Simulation summary

| compound | symmetry | system | method | remark | energy relative to the Pm order with 30% unlike pairs [meV/atom] |
|---|---|---|---|---|---|
| ordered Hf0.25Ti0.75Si | Pm | Pm order with 40% unlike pairs | PW91 | doubtful: it includes the strain energy of another functional's geometry | 3.725 |